Calculated properties

[r2SCAN ΔSCF] amorphous InGaZnO4 of low density (4.75 g/cm³), Ga atom (neighbours O at 1.82, 1.88 and 1.91 Å; H at 1.55 Å; nearest metal Zn at 2.96 Å; 1.55 Å from the defect) at an O vacancy holding one H (charge -1; as H on metal; the missing O was bonded to 2 In and 1 Ga; nearest metals Ga at 1.7 Å, In at 2.6 Å, Ga at 3.2 Å, Zn at 3.3 Å and In at 3.5 Å) (remark: not checked against measurements; a learned potential made the glass; it may ionize in a larger cell; metals trap two of the electrons, and in HSE06 such forms are almost never as stable as charge +1; without the cell's charged background, about 0.2 eV higher per unit of positive charge): ΔBE(Ga 2p) relative to the Ga mean in the defect-free film = -0.04 eV
[r2SCAN ΔSCF] amorphous Ga2O3, Ga atom (neighbours O at 1.86, 1.88, 1.91, 1.94 and 2.07 Å; nearest metal Ga at 2.80 Å; 2.57 Å from the defect) at interstitial H (charge +1; as a hydroxyl; nearest metals Ga at 2.5 Å, Ga at 2.6 Å, Ga at 2.6 Å, Ga at 3.2 Å and Ga at 3.3 Å) (remark: not checked against measurements; a learned potential made the glass; without the cell's charged background, about 0.2 eV higher per unit of positive charge): ΔBE(Ga 2p) relative to the Ga mean in the defect-free film = 0.14 eV